Calculated properties

compound; space group; system; expt.; theory; remark; result
hexagonal ordered Ta0.8Nb0.2N; P-6m2; -; -; vdW-DF-cx; -; density of states within about 0.2 eV of the Fermi level 0.040 states/eV per atom
rhombohedral LaAlO3; R-3c; uniaxial ε_[0001] = +1.6%, ε⊥ = 0; unstrained LaAlO3 (perovskite, R-3c): band gap = 5.6 eV; MS1; -; calculated band gap 4.5 eV
tetragonal Zr4AuZn3; P4/mmm; -; -; BLYP; -; calculated band gap 0.0 eV
cubic IrPtCuGa; F-43m; -; -; r2SCAN; -; formation energy -0.3 eV per atom
cubic Ca2ZrFeO6; Fm-3m; keeping the Ba2ZrFeO6 lattice; -; HSE06; -; calculated band gap 0.0 eV
monoclinic K3LaY2Te6; C2/m; -; -; PBEsol; -; "density 4.683 g/cm³; mean distance to the nearest neighbour 3.179 Å; lattice constant a 7.784 Å; lattice constant b 13.49 Å; lattice constant c 8.511 Å; β of the conventional cell 107.8 °"
tetragonal GdCuMnGe2; I-4m2; -; -; HSE06; -; volume 18 Å³ per atom
B2 CoHf; -; -; -; optPBE-vdW; not the ground state; magnetic moment 0.2 μB per atom
Ag2CuPSe4; I-4; -; -; HSE06; -; calculated band gap 1.4 eV
SrPdO3; C2/m; -1% biaxial strain in the (010) plane; -; PBEsol; -; static dielectric constant 16
orthorhombic Al2NP; Pmn2_1; +2% biaxial strain parallel to (001); -; r2SCAN; -; volume 15 Å³ per atom
tetragonal NbRuCo2; P4/mmm; [001]–[110] shear strain: +4.5%; -; SCAN+rVV10; -; calculated band gap 0.0 eV
ilmenite-type ZnTiO3; -; -1.2% biaxial strain parallel to (0001); -; r2SCAN+D3(BJ)-ATM; -; volume 10 Å³ per atom
kesterite Ag2ZnSnTe4; -; -; -; LDA; -; volume 31 Å³ per atom
Zn2SnTe4; P-42m; -; -; OFR2; -; formation energy -0.3 eV per atom
D03-ordered Fe3Al; -; -; saturation moment per atom = 1.3 μB; LDA+SOC; -; magnetic moment 1.3 μB per atom
InSb-I; -; +4.5% biaxial (111) strain at constant perpendicular cell length; unstrained InSb (zincblende, F-43m): band gap = 0.18 eV (298 K); WC; -; calculated band gap 0.0 eV
Au3Zn2Al; Cmmm; at 2.5 GPa; -; r2SCAN; -; "longest distance from Au to its first shell of neighbours 3.237 Å; change in volume -1.745 %"
hexagonal LaCu2Ag3; P6/mmm; keeping the LaPt2Ag3 lattice; -; PBEsol; -; "resistivity from phonons at 300 K (in the basal plane) 42.11 μΩ cm; resistivity from phonons at 300 K (along c) 13.68 μΩ cm; electron-phonon coupling constant λ 0.411; electrons' mean free path at 300 K 6.452 nm"
4Hb-TaS2; P6_3/mmc; -1% biaxial strain parallel to (0001); -; HSE06+D3(BJ); -; lowest optical phonon at the zone centre (negative if imaginary) 26.46 cm⁻¹
orthorhombic Al3BP3As; Pmm2; +1.5% biaxial strain parallel to (001); -; r2SCAN; doubtful; static dielectric constant 10
triclinic Rb3LuBr5Cl; P1; -; -; r2SCAN; -; "density 3.703 g/cm³; mean distance to the nearest neighbour 2.872 Å; lattice constant a 7.654 Å; lattice constant b 8.073 Å; lattice constant c 8.290 Å; mean distance from Cl to its nearest neighbour 2.565 Å"
hexagonal CdSnSSe; P-6m2; keeping the CdPbSSe lattice; -; r2SCAN; -; lowest optical phonon at the zone centre (negative if imaginary) -34.87 cm⁻¹
Na2YBiTe3Se; Pm; -; -; PBEsol; -; volume 30 Å³ per atom
monoclinic ordered Na0.5Li0.5CsS; C2/m; -; -; LDA; -; electron effective mass 0.29 electron masses
hexagonal graphite (C); -; uniaxially strained by +1% along [1-100]; unstrained C (hexagonal graphite, P63/mmc): highest zone-centre phonon = 1588 cm⁻¹ (298 K, E1u mode, infrared-active, infrared reflectance); r2SCAN+rVV10; without LO-TO splitting; highest zone-center phonon 1598 cm⁻¹
monoclinic ordered AlP0.25As0.25Sb0.5; Cm; -; -; TM; -; hole mass (harmonic mean over directions) 0.242 m_e
3R-WS2; -; at 0.5 GPa; WS2 (3R, R3m) at ambient pressure: smallest direct gap = 2.06 eV (77 K, A exciton transition energy, exciton binding not added); HSEsol; -; calculated smallest direct gap 2.334 eV
tetragonal RePt8; I4/mmm; -; -; vdW-DF2; -; volume 17 Å³ per atom
rhombohedral MnMgC2O6; R-3; -; -; mBJ; -; largest spin moment on one atom 4.610 μB
rhombohedral W2TiSi2C5; R3m; uniaxially strained by +2% along [0001]; -; r2SCAN+rVV10; -; volume 12 Å³ per atom
Heusler FeCo2Sn; Fm-3m; -; -; PBEsol; without LO-TO splitting; highest zone-center phonon 237 cm⁻¹